With GGA-PBEsol, we obtain for NbTaLi2O6 (space group R3, rhombohedral) (remark: doubtful: it includes the strain energy of another functional's geometry) an excess enthalpy over a mechanical mixture of R3c LiNbO3 and R3c LiTaO3 of 1.893 meV/atom.